- V3SnGe4 (space group P-43m, no. 215): MACE-MPA-0 (machine-learned potential) ΔH_f 0.68 eV per atom